DFT results

1. Zr4AuAlN2 in P-6m2: r2SCAN absorption of a small sphere in water (400 to 700 nm) 16 μm²/μm³, absorption of a small sphere in water (700 to 1350 nm) 4.6 μm²/μm³
2. NbCo2Cu in P4/mmm: r2SCAN absorption of a small sphere in water (400 to 700 nm) 7.5 μm²/μm³, absorption of a small sphere in water (700 to 1350 nm) 2.0 μm²/μm³
3. Ba₄SrLa₃Te₈ in R3̄m, rhombohedral: r2SCAN+rVV10 absorption of a small sphere in water (400 to 700 nm) 3.1 μm²/μm³, absorption of a small sphere in water (700 to 1350 nm) 20 μm²/μm³
4. Ca₂Ag₅Zn₄ in Fmmm, orthorhombic: r2SCAN absorption of a small sphere in water (400 to 700 nm) 28 μm²/μm³, absorption of a small sphere in water (700 to 1350 nm) 3.2 μm²/μm³
5. Mg₄Zn₃In in P4/mmm, tetragonal: r2SCAN absorption of a small sphere in water (400 to 700 nm) 8.3 μm²/μm³, absorption of a small sphere in water (700 to 1350 nm) 0.90 μm²/μm³
6. Nb2Co2Au in P4/mbm: r2SCAN absorption of a small sphere in water (400 to 700 nm) 8.1 μm²/μm³, absorption of a small sphere in water (700 to 1350 nm) 3.9 μm²/μm³
7. hcp elemental lead: r2SCAN absorption of a small sphere in water (400 to 700 nm) 8.9 μm²/μm³, absorption of a small sphere in water (700 to 1350 nm) 2.9 μm²/μm³
8. ZrPtAl₂ in Cmcm, orthorhombic: r2SCAN absorption of a small sphere in water (400 to 700 nm) 15 μm²/μm³, absorption of a small sphere in water (700 to 1350 nm) 4.5 μm²/μm³
9. La₄Ir₂Cu in C2/m, monoclinic: r2SCAN absorption of a small sphere in water (400 to 700 nm) 19 μm²/μm³, absorption of a small sphere in water (700 to 1350 nm) 6.6 μm²/μm³
10. PtAg3 in P4/mmm: r2SCAN absorption of a small sphere in water (400 to 700 nm) 24 μm²/μm³, absorption of a small sphere in water (700 to 1350 nm) 4.2 μm²/μm³
11. La₃Ir₂Zn₉ in Immm, orthorhombic: r2SCAN absorption of a small sphere in water (400 to 700 nm) 18 μm²/μm³, absorption of a small sphere in water (700 to 1350 nm) 4.9 μm²/μm³
12. Cu₂AsSe₄ in P4̄2m, tetragonal: r2SCAN absorption of a small sphere in water (400 to 700 nm) 14 μm²/μm³, absorption of a small sphere in water (700 to 1350 nm) 13 μm²/μm³
13. CaAg₃Al₃ in P2₁/m, monoclinic: r2SCAN absorption of a small sphere in water (400 to 700 nm) 12 μm²/μm³, absorption of a small sphere in water (700 to 1350 nm) 5.2 μm²/μm³
14. Y₂IrCu₃Ga₄ in P4̄m2, tetragonal: r2SCAN absorption of a small sphere in water (400 to 700 nm) 22 μm²/μm³, absorption of a small sphere in water (700 to 1350 nm) 4.8 μm²/μm³
15. TiCrCo in Imma, orthorhombic: r2SCAN absorption of a small sphere in water (400 to 700 nm) 9.7 μm²/μm³, absorption of a small sphere in water (700 to 1350 nm) 3.4 μm²/μm³
16. HfVPd₆ in P4/mmm, tetragonal: r2SCAN absorption of a small sphere in water (400 to 700 nm) 7.8 μm²/μm³, absorption of a small sphere in water (700 to 1350 nm) 2.7 μm²/μm³
17. Ti₅WC₅ in C2/m, monoclinic: r2SCAN absorption of a small sphere in water (400 to 700 nm) 15 μm²/μm³, absorption of a small sphere in water (700 to 1350 nm) 5.2 μm²/μm³
18. Rh₆Zn₅As in Immm, orthorhombic: r2SCAN absorption of a small sphere in water (400 to 700 nm) 16 μm²/μm³, absorption of a small sphere in water (700 to 1350 nm) 7.0 μm²/μm³
19. EuMgGa₃ in I4̄m2, tetragonal: r2SCAN absorption of a small sphere in water (400 to 700 nm) 12 μm²/μm³, absorption of a small sphere in water (700 to 1350 nm) 5.5 μm²/μm³
20. CaNi12B6 in R-3m: r2SCAN absorption of a small sphere in water (400 to 700 nm) 20 μm²/μm³, absorption of a small sphere in water (700 to 1350 nm) 5.2 μm²/μm³
21. RhIr₂Sn₄ in C2/m, monoclinic: r2SCAN absorption of a small sphere in water (400 to 700 nm) 15 μm²/μm³, absorption of a small sphere in water (700 to 1350 nm) 5.7 μm²/μm³
22. CaNi₄Zn₈ in I4/mmm, tetragonal: r2SCAN absorption of a small sphere in water (400 to 700 nm) 16 μm²/μm³, absorption of a small sphere in water (700 to 1350 nm) 5.3 μm²/μm³
23. PdPt₃Si₂ in Pmc2₁, orthorhombic: r2SCAN absorption of a small sphere in water (400 to 700 nm) 14 μm²/μm³, absorption of a small sphere in water (700 to 1350 nm) 4.0 μm²/μm³
24. Hf₈C₃N₄ in C2/m, monoclinic: r2SCAN absorption of a small sphere in water (400 to 700 nm) 24 μm²/μm³, absorption of a small sphere in water (700 to 1350 nm) 6.3 μm²/μm³